DFT results

When Nd2Ta2O7Cl2 (C2/m) is calculated with r2SCAN, the average Nd vibrational frequency ω_av is 139 cm^-1, the average Ta vibrational frequency ω_av is 186 cm^-1, the average O vibrational frequency ω_av is 437 cm^-1 and the average Cl vibrational frequency ω_av is 194 cm^-1.

When NiPd3S4 (P4_2/m) is calculated with r2SCAN, the average Ni vibrational frequency ω_av is 221 cm^-1, the average Pd vibrational frequency ω_av is 151 cm^-1 and the average S vibrational frequency ω_av is 319 cm^-1.